Simulation summary

PBEsol run on hexagonal SnTi2(10-10) surface (P63/mmc), 16.3 Å film finished: work function φ = 4.22 eV
HSE06 run on anticotunnite Mg2Si(001) surface, 12.0 Å film finished: work function φ = 3.57 eV
r2SCAN run on IrRu2Sc3, (10-10)-cut slab, about 8 Å thick ({211} on the underlying cubic axes), with Pt for the outermost Ir finished: work function φ = 3.62 eV
AM05 run on AgMg3Sr4, (110)-cut slab, about 11 Å thick (on the ordered crystal's own axes) finished: work function φ = 1.55 eV
TASK run on Ca2Al3 (Fdd2), (100) surface, 5.1 Å film finished: work function φ = 2.20 eV
PBEsol run on MoSe3TaTe, Ga-on-Mo substitution (next to 3 Se and 3 Te) in a sheet, 1 in 6 finished: work function φ = 5.06 eV
r2SCAN+rVV10 run on TiTaNiAu (P4mm), (110) surface, 4.5 Å film finished: work function φ = 4.45 eV
HSE06 run on Sc4AgZn2Al (R-3m), (10-10) surface, 6.8 Å film finished: work function φ = 3.40 eV
HSE06 run on tetragonal AgLa2Sn2(100) surface (P4/mbm), 15.2 Å film finished: work function φ = 2.77 eV
PBEsol run on WMo (Amm2), (010) surface, 8.9 Å film finished: work function φ = 4.85 eV
vdW-DF2 run on monoclinic AuBa8In2(001) surface (C2/m), 7.6 Å film finished: work function φ = 1.07 eV
r2SCAN+SOC run on Sc5Se4S (I4/m), (110) surface, 12.0 Å film finished: work function φ = 2.95 eV
HSE12s run on TiAu, (100) film, about 14 Å thick, with Cu for the outermost Au (remark: doubtful) finished: work function φ = 3.84 eV
r2SCAN run on ordered Ba0.5Sr0.5, (001)-cut slab, about 10 Å thick, with Cs for the outermost Ba finished: work function φ = 2.10 eV
PBEsol run on cubic Al2CoRh(110) surface (Fm-3m), 12.3 Å film finished: work function φ = 4.96 eV
TM run on orthorhombic CoYb3(100) surface (Pnma), 14.3 Å film finished: work function φ = 2.86 eV